DFT results

Co adatom on Ta(100) / transition-state theory on PBEsol with r2SCAN+rVV10's prefactor (remark: the same calculation in r2SCAN+rVV10 missed its lab check on barriers) / site-to-site jump frequency per path along the easiest direction at 25 °C 2.9e-10 s⁻¹ / site-to-site jump frequency per path along the easiest direction at 100 °C 7.7e-06 s⁻¹ / site-to-site jump frequency per path along the easiest direction at 250 °C 0.84 s⁻¹ / site-to-site jump frequency per path along the easiest direction at 400 °C 520 s⁻¹